Calculated properties

## PtSnS4, freestanding sheet
PBEsol results
ionization energy: 6.04 eV

## GST-124, freestanding sheet, biaxially strained in plane by +3%
r²SCAN results
remark: doubtful
ionization energy: 4.88 eV